r2SCAN gives the (111) facet of DyNiGe₂ [Cmcm] (non-spin-polarized) a work function Φ of 4.0 eV.
r2SCAN predicts that the (10-11) surface of Au3P2 [R-3m] has a work function Φ of 5.3 eV.
r2SCAN+rVV10 predicts that the (103) facet of TiSiSe [Pnma] has a work function Φ of 4.8 eV.
r2SCAN gives the (10-1) facet of BaPdTl [C2/m] a work function Φ of 2.3 eV.